Calculated properties

compound; symmetry; functional; remark; energy of mixing from SbPS and BiPS in the P1 structure [meV/atom]
BiSb3P4S4; P1; rVV10; doubtful: the reference from which the result counts may be unsound; 2.294
Bi₃SbP₄S₄; P1; optB88-vdW; doubtful: the reference from which the result counts may be unsound; -6.978